RuNF₂ (P2₁/c, no. 14) | r2SCAN+rVV10 | atomic volume: 11.2 Å^3/atom
RuIrTaSe₆ (Pmn2₁, no. 31) | r2SCAN+rVV10 | theoretical band gap Eg: 0.00 eV
TcMn₂C (P6₃/mmc, no. 194) | r2SCAN | formation energy: 0.06 eV per atom
Zr2(CN2)N2 (P63/mmc) | derived from r2SCAN and from the RPA on formation and cohesion (on r2SCAN's orbitals) | unsigned error in the DFT E_form relative to RPA: 0.18 eV per atom
Cu₇Fe₁₀TcO₂₄ (C2/m, no. 12) | r2SCAN | formation energy: -1.34 eV per atom
Ru₂P₂S (P2₁/c, no. 14) | r2SCAN+rVV10 | atomic volume: 14.4 Å^3/atom
(011̄5) alpha-aluminium oxide surface (R3̄c, no. 167) | r2SCAN | surface energy γ: 2.26 J m⁻² [experimental value: Al2O3 (R-3c): mean surface energy = 1 J/m² (from equilibrium with liquid nickel, sessile drop)]
(110) clinopyroxene CaMgGe₂O₆ surface | r2SCAN | valence band maximum below the vacuum level: 7.37 eV
SnSi₃ (P2/m, no. 10) | r2SCAN | density: 3.56 g/cc | E_compound − E_competing phases: 65 meV per atom | cohesive energy Ec: 4.25 eV per atom | DOS at the Fermi level: 0.09 per eV per atom
TbZrVO₆ (Pc, no. 7) | r2SCAN (remark: 4f moments left out) | magnetization M: 0.00 μB/atom
BaZrP₂ (P4/nmm, no. 129) | r2SCAN | density: 4.18 g/cc | cohesive energy Ec: 4.97 eV per atom | DOS at the Fermi level: 0.048 per eV per atom
Ba₂Sb₂O₇ (Imma, no. 74) | diffusion Monte Carlo on cohesion (with LDA's fixed nodes, against r2SCAN) | DMC correction to E_coh: 0.05 eV per atom
Y2Mn4C5 (C2/m), (100) surface | r2SCAN | surface energy γ: 1.59 J m⁻²
LaCoSi (P4/nmm, no. 129) | r2SCAN | atomic volume: 20.2 Å^3/atom
InNbS2 (P-6m2) | r2SCAN | magnetization M: 0.00 μB/atom
V₃Cu₄ (I4/mmm, no. 139) | r2SCAN | density: 7.73 g/cc | cohesive energy Ec: 4.20 eV per atom | DOS at the Fermi level: 0.511 per eV per atom
Ta2NO7 (P-1) | r2SCAN+rVV10 | formation energy: -2.22 eV per atom
GaTi4SbO12 (Immm) | r2SCANh | magnetization M: 0.00 μB/atom
CoPd (P4/mmm) | r2SCAN | formation energy: 0.06 eV per atom
(101̄1) CrWF₆ surface (R32, no. 155) | r2SCAN+U | surface energy γ: 0.99 J m⁻²
Th₅Pt₄Cd (P4/m, no. 83) | the RPA on the bulk modulus (on r2SCAN's orbitals) | bulk modulus K calculated within the RPA: 131 GPa
Bi2SiSe5 (P21/c) | r2SCAN+rVV10 | theoretical Eg (direct): 1.59 eV
(100) TiTaMn₆ surface (Fm3̄m, no. 225) | r2SCAN | surface energy γ: 1.80 J m⁻²
YMn₂CmO₃Se₂ (C222, no. 21) | HSE06 | maximum atomic magnetic moment μ_max: 6.37 μ_B | μ_0M_s: 0.00 T | ferromagnetic stabilization energy relative to the lowest competing magnetic order: -116 meV per magnetic atom
BeMn2F6 (I41/acd) | r2SCAN+U | atomic volume: 10.5 Å^3/atom
Ti₂NbAl (Pm, no. 6) | r2SCAN | modulus of elasticity in shear: 58.6 GPa | Young's modulus E: 153 GPa
Zn3VO5 (P-1) | r2SCAN+U | atomic volume: 11.9 Å^3/atom
Au2O3Se3S (P1) | r2SCAN+rVV10 | atomic volume: 19.5 Å^3/atom
MnFe₇B₄ (Amm2, no. 38), double counting: fixed, bands: pbesol, kelvin: 600 | PBEsol+DMFT at 600 K with a fixed double counting, paramagnetic | band gap of the paramagnetic state from DMFT: 0.0 eV | DMFT mass enhancement: 2.55 | linear specific-heat coefficient γ (DMFT, per f.u.): 183.1 mJ/(mol K²) | DMFT persistent local moment: 1.52 μ_B | instantaneous local moment (DFT+DMFT): 2.44 μ_B
CsMnIO6 (P21/m) | r2SCAN+U (remark: the magnetic order is undecided) | magnetization M: 0.33 μB/atom
CdSiAsP (I2₁2₁2₁, no. 24) | HSE06 | magnetization M: 0.00 μB/atom
BaFe₂GeSe₆ (C2/c, no. 15) | r2SCAN | maximum atomic magnetic moment μ_max: 3.47 μ_B | μ_0M_s: 0.00 T | ferromagnetic stabilization energy relative to the lowest competing magnetic order: -186 meV per magnetic atom